Simulation summary

gas-phase oxidative addition Ir(C$_{2}$H$_{4}$)(acac) + CH$_{3}$OH → IrH(C$_{2}$H$_{4}$)(CH$_{3}$O)(acac), acac: acetylacetonate by ωB97X-D3(BJ) => Hirshfeld charge on the Ir in the first reactant 0.18 e, O-H distance (reacting bond in the second reactant) 0.96 Å, O-H Mayer bond order (reacting bond in the second reactant) 0.98, Hirshfeld charge on the O in the second reactant -0.26 e